DFT results

Q: What does DFT-r2SCAN give for Y6AgGe2 (space group P-62m)?
A: The Ge atomic magnetic moment μ(Ge) is -0.06 μ_B.

Q: What does r²SCAN shifted to the HSE06 gap give for ErAgS2 (erbium silver sulfide) (space group I4_1md) (remark: 4f levels left out)?
A: The calculated absorption edge offset above Eg is 1.36 eV, the direct-transition absorption onset at α = 10 × 10⁴ cm⁻¹ is 3.65 eV, the optical absorption coefficient for vertical transitions at a wavelength of 589 nm is 0.00 per μm and the η_max of an ideal 0.5 μm thick solar cell (direct transitions only) is 1.3 %.

Q: What does DFT-r2SCAN give for the Y-Fe-In compound YFeIn4 (space group Cmcm)?
A: The n(Y 4d) per atom summed over filled states is 2.1, the occupied Y 4d band center relative to the Fermi level is -2.11 eV, the n(Fe 3d) per atom summed over filled states is 6.8, the occupied Fe 3d band center relative to the Fermi level is -2.22 eV, the n(In 5s) per atom summed over filled states is 1.1 and the occupied In 5s band center relative to the Fermi level is -5.68 eV.

Task: estimate the DFT-r2SCAN result for the Ti-Ni-Al compound Ti2NiAl (space group I4/mmm).
Answer: shear modulus G 67.0 GPa, tensile modulus 173 GPa, ν 0.29, density 5.17 g/cm^3, hydrostatic bulk modulus 135 GPa and universal elastic anisotropy (AU) 0.96

Q: What does DFT-r2SCAN give for BaRhAl11 (space group C2/m)?
A: The average volume per atom is 18 Å³/atom.

Q: What does DFT-r2SCAN give for the Mg-Ga compound MgGa6 (space group P4/nbm)?
A: The average Bader charge of Mg is 1.56 e and the average Bader charge of Ga is -0.26 e.

Task: estimate the r²SCAN+rVV10 result for At5Ba2Cs (space group Immm).
Answer: mean Bader atomic volume of cesium 44.8 Å3, mean Bader atomic volume of barium 29.7 Å3 and mean Bader atomic volume of astatine 60.2 Å3

Task: estimate the r²SCAN+rVV10 result for the Mg-Ni-Bi compound MgNi2Bi4 (space group Cmcm).
Answer: real permittivity ε′ at 633 nm 2.3 and ε″(633 nm) 19

Task: estimate the r²SCAN+U result for Li5MoBr8 (lithium molybdenum bromide) (space group Cmmm).
Answer: density of states effective mass for electrons 17 mₑ, electron effective density of states (Nc) at room temperature 1.8e+21 per cm³, energy offset of the next same-spin conduction band 0.00 eV, valence-band hole effective mass 22 mₑ, hole DOS effective mass 14 mₑ and effective valence band density of states (300 K) 1.4e+21 per cm³

Q: What does r²SCAN+rVV10 give for H2Si2O3 (space group R-3)?
A: The elastic stiffness constant C11 is 23.5 GPa, the elastic stiffness constant C12 is 7.6 GPa, the elastic stiffness constant C13 is 9.4 GPa, the elastic stiffness constant C33 is 21.8 GPa, the elastic stiffness constant C44 is 12.1 GPa and the elastic stiffness constant C14 is 5.6 GPa.

Task: estimate the r²SCAN+rVV10 result for FrNi2Se3 (space group R-3m).
Answer: effective hole mass parallel to the ab plane 2.5 mₑ and effective hole mass along the crystallographic c axis 8.8 mₑ

Task: estimate the r²SCAN+rVV10 shifted to the HSE06 gap result for C12H16N6O20Zn (space group P-1).
Answer: direct-transition absorption onset at α = 1 × 10⁴ cm⁻¹ 2.76 eV, calculated absorption edge offset above Eg 0.03 eV, direct-transition absorption onset at α = 10 × 10⁴ cm⁻¹ 2.79 eV, optical absorption coefficient for vertical transitions at a wavelength of 589 nm 0.00 per μm and η_max of an ideal 0.5 μm thick solar cell (direct transitions only) 7.7 %

Q: What does DFT-r2SCAN give for the V-Mo compound V7Mo (space group R-3m)?
A: The mean Bader atomic volume of vanadium is 12.9 Å3 and the mean Bader atomic volume of molybdenum is 18.8 Å3.

Task: estimate the r²SCAN+rVV10 result for Fr2P3 (francium phosphide) (space group Fmmm).
Answer: electron effective mass m* 0.53 mₑ

Task: estimate the DFT-HSE06 result for Rb4MnBr7 (rubidium manganese bromide) (space group C2/m).
Answer: calculated minimum direct energy gap 1.34 eV

Task: estimate the r²SCAN+U+rVV10 shifted to the HSE06 gap result for Rb3KCr2Cl9 (rubidium potassium chromium chloride) (space group P-3m1).
Answer: long-wavelength refractive index 2.47, ε_inf 6.09, refractive index at a wavelength of 589 nm 1.47, birefringence Δn at long wavelengths 1.385, refractive-index anisotropy at 589 nm 0.812 and direct-transition absorption onset at α = 1 × 10⁴ cm⁻¹ 0.56 eV

Q: What does DFT-r2SCAN give for BaCa2Pt7B2 (space group R-3m)?
A: The density of states at the Fermi energy including spin-orbit interaction is 0.24 per eV per atom.

Task: estimate the r²SCAN+rVV10 result for C12H10Br3N2Sb (space group P-1).
Answer: energy above the convex hull 221 meV per atom, cohesive energy per atom 4.83 eV/atom, density 2.52 g/cm^3 and energy of formation including the spin-orbit interaction -0.089 eV/atom

Task: estimate the DFT-r2SCAN result for Mn5Co2 (space group R-3m).
Answer: Mn–Co nearest-neighbor distance 2.48 Å and shortest Mn–Mn distance 2.51 Å

Task: estimate the DFT-r2SCAN result for PdSc2NpO8 (space group Cmmm).
Answer: average volume per atom 12 Å³/atom

Q: What does r²SCAN+rVV10 give for BaZnP (barium zinc phosphide) (space group C2/m)?
A: The E_f is -0.9 eV/atom.

Q: What does DFT-HSE06 give for RaMnS3 (radium manganese sulfide) (space group P6_3/mmc)?
A: The calculated minimum direct energy gap is 0.78 eV and the calculated band gap with SOC is 0.78 eV.

Q: What does DFT-r2SCAN give for LiTa3O8 (lithium tantalum oxide) (space group C2/c)?
A: The first-order pressure coefficient of the electronic gap is 8.5 meV/GPa, the calculated band-gap deformation potential dE_g/d ln V is -1.01 eV, the calculated slope of the minimum direct gap vs. ln(V/V0) is -1.05 eV and the hydrostatic bulk modulus is 119 GPa.

Q: What does r²SCAN+U give for CsNpCl6 (cesium neptunium chloride) (space group R-3m)?
A: The zz component of the Cs electric-field-gradient tensor in its principal axis system is 0.59 ×10²¹ V/m², the Cs-site field-gradient asymmetry parameter is 0.96, the absolute value of the nuclear quadrupole coupling constant of cesium is 0.049 MHz, the highest Cs NQR frequency is 0.009 MHz, the zz component of the Cl electric-field-gradient tensor in its principal axis system is 7.01 ×10²¹ V/m² and the Cl-site field-gradient asymmetry parameter is 0.39.